Calculated properties

Formula; Symmetry; System; Method; Result
IrCoAl2; P4/mmm; +2% uniaxial strain along [110]; PBEsol; "lattice parameter a 2.946 Å; c lattice constant 5.759 Å; D_calc 10.14 g/cm³; mean nearest-neighbour (NN) spacing 2.489 Å; minimum first-shell distance around Co 2.464 Å; maximum first-shell Co–neighbour separation r_max 2.505 Å"
AlCdInO4; R3m, no. 160; -; MACE-MPA-0+D3(BJ) (machine-learned potential); wavenumber of the lowest-lying optical phonon at the Brillouin zone centre (negative if imaginary) 70.78 1/cm